DFT results

Crystal  Space group  System  Theory  Remark  Lowest principal value of the elastic dipole (positive if it expands the crystal) (charge -3, Fermi level at the valence band top) [eV]  Middle principal value of the elastic dipole (positive if it expands the crystal) (charge -3, Fermi level at the valence band top) [eV]  Highest principal value of the elastic dipole (positive if it expands the crystal) (charge -3, Fermi level at the valence band top) [eV]
wurtzite GaN  P63mc  La on Ga's site next to a vacancy of Ga, in the lowest form on its migration path  DFT-PBEsol  a rival form or path lies close; not checked against measurements  2.5  24.1  28.3